First-principles data

AMSET without the carriers' screening of phonons (r2SCAN's bands fitted to HSE06's, with spin-orbit coupling) run on cubic BaSnO3 (Pm-3m) finished: hole mobility at 900 K (AMSET) = 1 cm² V⁻¹ s⁻¹, AMSET-calculated p-type power factor maximized over carrier concentration at 900 K = 6.3 μW/(cm K²), AMSET thermopower at 900 K for 10¹⁹ cm⁻³ hole doping = 649 μV/K, maximum p-type thermoelectric figure of merit at 900 K (assumed κ_L) = 0.49, μ_h (AMSET, 900 K, second-best axis) = 1 cm² V⁻¹ s⁻¹, hole POP scattering rate at 900 K (undoped crystal) = 1171.4 per ps
AMSET without the carriers' screening of phonons (r2SCAN's bands fitted to HSE06's, with spin-orbit coupling) run on MgZn3O4 (Cm) finished: hole mobility at 900 K (AMSET) = 1 cm² V⁻¹ s⁻¹, AMSET-calculated p-type power factor maximized over carrier concentration at 900 K = 6.4 μW/(cm K²), AMSET thermopower at 900 K for 10¹⁹ cm⁻³ hole doping = 603 μV/K, maximum p-type thermoelectric figure of merit at 900 K (assumed κ_L) = 0.48, μ_h (AMSET, 900 K, second-best axis) = 1 cm² V⁻¹ s⁻¹, hole POP scattering rate at 900 K (undoped crystal) = 650.6 per ps